Computed values

Fe2Al3Si (Fd-3m), Ge substituting for Al, 1 in 12 | optB86b-vdW | near-Fermi-level density of states (DOS, window half-width ≈ 0.4 eV): 0.577 states/eV per atom